Calculated properties

r2SCAN with HSE06 band edges gives the point defect Cu<sub>Mg</sub> in cubic Mg<sub>3</sub>P<sub>2</sub> (at the allowed chemical potentials that minimize its formation energy) a formation energy with Fermi level at valence band top (charge +3) of 1.32 eV, a formation energy with Fermi level at valence band top (charge +2) of 1.18 eV, a formation energy with Fermi level at valence band top (charge +1) of 1.06 eV, a formation energy with Fermi level at valence band top (charge 0) of 1.40 eV and a formation energy with Fermi level at valence band top (charge -1) of 2.35 eV.